Ga2LiPd (Fm-3m, #225), cobalt on the palladium site, 1 in 8 by SevenNet-l3i5 (machine-learned potential) => substitution energy E_sub 0.9 eV
AlNbRu2 (Fm-3m, #225), tantalum on the niobium site, 1 in 8 by DFT (LDA) (remark: doubtful: it includes the strain energy of another functional's geometry) => substitution energy E_sub -0.4 eV